Formula & Symmetry & Functional & Bulk modulus [GPa] \\
\hline
V3Rh2Pt & P4/mmm & HSE & 270 \\
Cu2BiAlSe4 & I-42m & SevenNet-0 (machine-learned potential) & 49 \\
Dy2Pt5Si2 & P4/mmm & PET-OMat-S (machine-learned potential) & 156 \\
TaMo2 & P63/mmc & MACE-MPA-0 (machine-learned potential) & 225 \\
Ag2CdGeS2Se2 & Fmm2 & SevenNet-0 (machine-learned potential) & 46 \\
Nb2SN & P63/mmc & PET-OMat-S (machine-learned potential) & 156 \\
Au3PS4 & P-43m & GGA-PBEsol & 83 \\
K2Ru4As3P & Amm2 & SevenNet-l3i5 (machine-learned potential) & 38 \\
Pd2NiSn & P4/mmm & PET-OMat-S (machine-learned potential) & 150 \\
Ru7Co & Fm-3m & HSE & 346 \\
Ba4SrPbN2Bi2 & Cmmm & SevenNet-0 (machine-learned potential) & 37 \\
Ba2GaSbO6 & Fm-3m & PET-MAD-S 1.6 (machine-learned potential) & 155 \\
Lu6TeO12 & R-3 & r²SCAN & 159 \\
Sr3Ru2S7 & I4/mmm & MACE-MPA-0 (machine-learned potential) & 65 \\
CdBi2O6 & P-31m & MACE-MPA-0 (machine-learned potential) & 89 \\
BaYSe2H & P4/mmm & r²SCAN & 51 \\